compound & space group & method & remark & formation energy referenced to the Pm-3m phases of SrTiO$_3$ and SrZrO$_3$ [meV atom⁻¹] \\
\hline
Sr$_2$ZrTiO$_6$ & Fm-3m, cubic & GGA-PBE & doubtful: the cell and its end members may not have kept one structure & 1.437 \\
Sr$_4$ZrTi$_3$O$_{12}$ & Im-3m, cubic & PBE+U & doubtful: it includes the strain energy of another functional's geometry & 7.819 \\